DFT-r2SCAN run on YScCu2O4 (P-3m1) (remark: doubtful) finished: hole mass (harmonic mean over directions) = 4.672 m_e
r2SCAN+D3(BJ) run on tetragonal Bi2O2BrI (P4mm) finished: hole mass (harmonic mean over directions) = 0.685 m_e
rev-vdW-DF2 run on trigonal InSiTe3 (P-31m), 2D form, 3 layers thick finished: hole mass (harmonic mean over directions) = 0.289 m_e
r2SCAN+D3(BJ) run on cubic Ba4As2Se (Fd-3m) (remark: doubtful) finished: hole mass (harmonic mean over directions) = 1.700 m_e
AK13 run on tetragonal silver aluminum indium selenide AgAl2In3Se8 (P-4) finished: hole mass (harmonic mean over directions) = 1.239 m_e
DFT-r2SCAN run on triclinic Cd2Be4Se5S (P1) finished: hole mass (harmonic mean over directions) = 0.448 m_e, energy of mixing from CdBe2S3 and CdBe2Se3 in the Cc structure = 4.628 meV/atom
mBEEF run on MgGa2GeN4 (I-42m) finished: hole mass (harmonic mean over directions) = 0.557 m_e
SCAN run on orthorhombic Ge2SeTe (Pmc21) finished: hole mass (harmonic mean over directions) = 0.471 m_e